DFT results

compound; symmetry; method; result
Cu3Sn2O5; Cmc21; HSE06+D3; ρ_calc 7.35 g/cm3
Zr₃Se₅; P1̄, No. 2; r2SCAN+rVV10; "ρ_calc 5.80 g/cm3; ΔE vs. competing phases 9 meV per atom; cohesive energy of the solid 5.51 eV/atom; density of states at the Fermi energy 0.42 per eV per atom"
Ag₂HfTiO₅; P1̄, No. 2; DFT-r2SCAN; "ρ_calc 7.18 g/cm3; ΔE vs. competing phases 24 meV per atom; cohesive energy of the solid 5.84 eV/atom"
BaSnRuO₅; R3̄m, No. 166; DFT-r2SCAN; "ρ_calc 7.10 g/cm3; ΔE vs. competing phases 62 meV per atom; cohesive energy of the solid 5.15 eV/atom"